Calculated properties

Calculations on intermetallic Mn2Fe5Pt3 [#10] (constrained to the Mn2Fe5Ni3 lattice) with PBEsol+SOC (remark: doubtful) yield an average DOS within approximately ±0.2 eV of the Fermi level of 1.263 states/eV per atom, a largest atomic spin magnetic moment of 1.678 μ_B and a largest orbital moment magnitude on any atom of 0.076 μ_B.

With PBEsol, we obtain for intermetallic TaNbW4 [#12] an average DOS within approximately ±0.2 eV of the Fermi level of 0.370 states/eV per atom.